Formula; Symmetry; System; Functional; Result
AlCu₂GaO₄; P3̄m1; at T = 600 K; r2SCAN; "κ_L 16 W m⁻¹ K⁻¹; lattice thermal conductivity κ_l in the absence of isotopic disorder 16 W m⁻¹ K⁻¹; lattice contribution to the thermal conductivity with 100 nm grains 9.9 W m⁻¹ K⁻¹; lattice heat diffusivity 4.4 mm²/s; volumetric specific heat at constant volume 3.66 MJ/(m³ K); specific-heat-weighted anharmonic phonon linewidth in percent of frequency 4.5"
AsInS; P2₁/m; at T = 300 K; r2SCAN+rVV10; "phononic part of the thermal conductivity for heat flow along the crystallographic a axis 1.6 W m⁻¹ K⁻¹; κ_L along b 2.0 W m⁻¹ K⁻¹; κ_L along c 0.89 W m⁻¹ K⁻¹"